{"compound": "SrV2O5", "space_group": "Pmmn", "method": "HSE06", "calculated minimum direct band gap [eV]": 3.32}
{"compound": "HgGaSbTe", "space_group": "R3m", "method": "HSE06", "calculated minimum direct band gap [eV]": 0.22}
{"compound": "BaLa2O4", "space_group": "Fd-3m", "method": "HSE06", "calculated minimum direct band gap [eV]": 4.84}
{"compound": "Sc3MoN4", "space_group": "P-1", "method": "r2SCANh", "calculated minimum direct band gap [eV]": 0.54, "volumetric mass density [g/cm^3]": 5.49, "signed distance to the hull of all other phases (positive above) [meV/atom]": -16}